DFT results

Formula; Space group; Case; Functional; Calculated Eg [eV]; observed
ordered In0.5Ga0.5Te; I4cm; -; vdW-DF-cx; 0.0; -
PbO (lead(II) oxide); -; isolated sheet, +0.5% biaxial strain in its plane; PBE; 2.4; -
ordered In0.5Ga0.5Se; R3m; -; GW (G₀W₀@PBEsol); 1.1; -
La2NiO4; I4/mmm; -; PBEsol; 0.0; band gap 4.0 eV (K2NiF4 type)